Simulation summary

r2SCAN run on Ag3 Al4 Bi1 O12 (space group Im-3, cubic) finished: total magnetic moment per atom = 0.0 μ_B/atom
r2SCAN run on Mg10 O13 V2 (space group P-1, triclinic) finished: total magnetic moment per atom = 0.0 μ_B/atom
r2SCAN run on O6 Pb1 Ta2 (space group P-31m, trigonal) finished: total magnetic moment per atom = 0.0 μ_B/atom
r2SCAN+U run on Au1 O8 Ta1 V2 (space group C2/m, monoclinic) finished: total magnetic moment per atom = 0.0 μ_B/atom
r2SCAN+rVV10 run on Cr1 Ni3 O12 S2 (space group P-1, triclinic) finished: total magnetic moment per atom = 0.0 μ_B/atom
r2SCAN run on La4V3O12(PO4) (space group P1) finished: total magnetic moment per atom = 0.0 μ_B/atom
HSE06 run on La4 Mg3 O18 W3 (space group P-1, triclinic) finished: total magnetic moment per atom = 0.0 μ_B/atom
HSE06 run on Cu2ThTi2O7 (space group Cmcm) finished: total magnetic moment per atom = 0.0 μ_B/atom
r2SCAN run on Al1 C1 Ta2 (space group R-3m, rhombohedral) finished: total magnetic moment per atom = 0.0 μ_B/atom
r2SCAN run on ZnZr(PO4)2 (space group I-4m2) finished: total magnetic moment per atom = 0.0 μ_B/atom
r2SCAN run on Cs2 Ge5 Se7 Y6 (space group P1, triclinic) finished: total magnetic moment per atom = 0.0 μ_B/atom
r2SCAN run on Ca1 O12 Sn3 Ti4 (space group I4mm, tetragonal) finished: total magnetic moment per atom = 0.0 μ_B/atom
r2SCAN+rVV10 run on PbZn26Te27 (space group F-43m) finished: total magnetic moment per atom = 0.0 μ_B/atom
OFR2 run on Mo1 N2 Ti1 (space group Pmm2, orthorhombic) finished: total magnetic moment per atom = 0.0 μ_B/atom
r2SCAN+rVV10 run on Hf1 Mo1 O10 V2 (space group Pc, monoclinic) finished: total magnetic moment per atom = 0.0 μ_B/atom
HSE06 run on Hf3 O12 Sc4 (space group R3, rhombohedral) finished: total magnetic moment per atom = 0.0 μ_B/atom